DFT results

C$_{14}$H$_{14}$N$_4$O$_2$ (space group P$\bar{1}$, triclinic) by r2SCAN+rVV10 => mean atomic volume 9 Å^3/atom